Computed values

Compound, Theory, Remark, "σ(Em) for long-range migration from the deepest site, over samples, q = +1 [eV]"
H at an interstitial site in amorphous In-Ga-Zn oxide (In:Ga:Zn = 3:1:1 at. ratio), HISS, "a learned potential made the glass; the activation energy is too high, to judge by measurements", 0.10